Simulation summary

r2SCAN+rVV10 predicts that Ba2Bi2O2Se3 [C2/m] has a Bader volume averaged over Ba sites of 25.8 Å^3, a Bader volume averaged over Bi sites of 24.0 Å^3, a Bader volume averaged over O sites of 15.5 Å^3 and a Bader volume averaged over Se sites of 35.4 Å^3.
r2SCAN+rVV10 predicts that PdPuCl₆ [C2/m, No. 12] has a Pu-projected spin moment magnitude from a calculation with spin-orbit coupling of 3.75 Bohr magnetons.
r2SCAN predicts that RaTe₂O₆ [Cmcm, No. 63] has a distance between the nearest tellurium and oxygen atoms of 1.83 angstrom and a distance between the nearest radium and oxygen atoms of 2.92 angstrom.
r2SCAN+rVV10 predicts that Pt2Te3 [R-3m] has a compression modulus of 63 GPa.
r2SCAN+rVV10 predicts that Rb3Mg2SnBr9 [P-3m1] has a distance between the nearest magnesium and bromine atoms of 2.64 angstrom, a distance between the nearest tin and bromine atoms of 2.88 angstrom and a distance between the nearest rubidium and bromine atoms of 3.82 angstrom.
r2SCAN gives strontium zincate [R3̄m, No. 166] a valence-band hole effective mass within the ab plane of 2.6 m₀ and a c-axis hole effective mass of 1.1 m₀.
r2SCAN gives LiAg2VO4 [I-4] an electric field gradient (EFG) Vzz at lithium nuclei of -0.02 ×10²¹ V/m², a Li quadrupolar asymmetry parameter ηQ of 0.00, a magnitude of CQ(Li) of 0.019 MHz, a highest Li NQR frequency of 0.010 MHz, an electric field gradient (EFG) Vzz at vanadium nuclei of 0.147 ×10²¹ V/m² and a V quadrupolar asymmetry parameter ηQ of 0.00.
r2SCAN+rVV10 gives Y₅AsTe₅ [C2/m, No. 12] a calculated band gap of 0.0 eV.